Formula; Symmetry; Case; Theory; Result
NbAu2; P6/mmm; platinum-for-gold substitution, 3.12% Pt-doped; DFT-PBEsol; electronic density of states near the Fermi level (within about 0.4 eV) 0.385 states/eV per atom
Ba2SbAs; Cm; -; DFT-PBEsol; "electronic density of states near the Fermi level (within about 0.4 eV) 0.299 states/eV per atom; mixing energy relative to BaSb and BaAs in the C2/m structure 23.15 meV atom⁻¹"
Ta3Al; Pm-3n; zirconium-for-tantalum substitution, site fraction 1/24; SCAN+rVV10; electronic density of states near the Fermi level (within about 0.4 eV) 1.132 states/eV per atom
Mg2PtAg2Pd; Pm; -; SCAN; electronic density of states near the Fermi level (within about 0.4 eV) 0.291 states/eV per atom
Sc2Zr2BiAs; I4mm; -; DFT-r2SCAN; electronic density of states near the Fermi level (within about 0.4 eV) 0.832 states/eV per atom
Ti2WMoTe8; P-6m2; neutral vacant tellurium site (site 1 of 4), 48-atom supercell; DFT-HSE06; electronic density of states near the Fermi level (within about 0.4 eV) 0.131 states/eV per atom
Ir4Ni; C2/m; -; SOGGA; "electronic density of states near the Fermi level (within about 0.4 eV) 1.151 states/eV per atom; spin polarisation of the electronic states near the Fermi level -1.74 %; maximum local spin moment 0.073 μB"
Zr2BiAs; P6_3/mmc; lead-for-bismuth substitution, site fraction 1/8; HSEsol; electronic density of states near the Fermi level (within about 0.4 eV) 0.320 states/eV per atom
hexagonal tantalum diboride; -; -; HISS; electronic density of states near the Fermi level (within about 0.4 eV) 0.281 states/eV per atom
IrRh8; I4/mmm; neutral antisite iridium on the rhodium sublattice (next to 2 Ir and 10 Rh), 27-atom supercell; DFT-HSE06; electronic density of states near the Fermi level (within about 0.4 eV) 0.911 states/eV per atom
Hf3Cu6Ga5; C2/m; neutral vacant gallium site (5-fold site), 28-atom supercell; DFT-PBEsol; electronic density of states near the Fermi level (within about 0.4 eV) 0.429 states/eV per atom
Ag2AlGaTe4; Pc; -; SCAN+rVV10; electronic density of states near the Fermi level (within about 0.4 eV) 0.100 states/eV per atom
MgSc2Zn; Fm-3m; gallium-for-zinc substitution, site fraction 1/8; DFT-r2SCAN; electronic density of states near the Fermi level (within about 0.4 eV) 0.810 states/eV per atom
Ag4Al5; C2/m; neutral vacant aluminum site (next to 6 Ag and 6 Al), 27-atom supercell; DFT (LDA); electronic density of states near the Fermi level (within about 0.4 eV) 0.285 states/eV per atom
Ti2Pd3Te8Se2; P3m1; -; HSE06+D3(BJ); electronic density of states near the Fermi level (within about 0.4 eV) 0.429 states/eV per atom
Sr2Ir5Ge4; Fmmm; -; DFT (LDA); electronic density of states near the Fermi level (within about 0.4 eV) 0.358 states/eV per atom
HfNiPdSn; F-43m; -; rev-vdW-DF2; electronic density of states near the Fermi level (within about 0.4 eV) 0.492 states/eV per atom
CrCo3; P6_3/mmc; -; DFT-r2SCAN; "electronic density of states near the Fermi level (within about 0.4 eV) 1.541 states/eV per atom; spin polarisation of the electronic states near the Fermi level -6.96 %; maximum local spin moment 1.966 μB"
SrIr2Zn; R-3m; neutral vacant zinc site, 32-atom supercell; DFT-PBEsol; electronic density of states near the Fermi level (within about 0.4 eV) 0.771 states/eV per atom
Ta2Si; I4/mcm; Sn substituting for Si, 1 in 8; r²SCAN+SOC; electronic density of states near the Fermi level (within about 0.4 eV) 0.507 states/eV per atom
Ca3IrNi6B2; C2/m; carbon-for-boron substitution, site fraction 1/6; DFT-HSE06; electronic density of states near the Fermi level (within about 0.4 eV) 0.316 states/eV per atom
Ba3HfZr2P6; C2/m; -; DFT-r2SCAN; "electronic density of states near the Fermi level (within about 0.4 eV) 0.158 states/eV per atom; isotropic shear modulus μ (Hill approximation) 47.56 GPa; Hill Young's modulus E_H 118.0 GPa; mixing energy relative to BaZrP2 and BaHfP2 in the R-3m structure 0.422 meV atom⁻¹; Poisson's ratio (Voigt–Reuss–Hill average) 0.240; v_L (polycrystal) 5.104 km/s"
Mn3Fe2Si3; P6_3/mcm; bismuth-for-silicon substitution, 16.7% Bi-doped; DFT-PBEsol; "electronic density of states near the Fermi level (within about 0.4 eV) 0.844 states/eV per atom; spin polarisation of the electronic states near the Fermi level -20.04 %; total magnetic moment per cell 20.44 μB; maximum local spin moment 3.018 μB"
ZrPd2Si2; Cmc21; neutral Si vacancy (5-fold site), 30-atom cell; DFT-r2SCAN; electronic density of states near the Fermi level (within about 0.4 eV) 0.443 states/eV per atom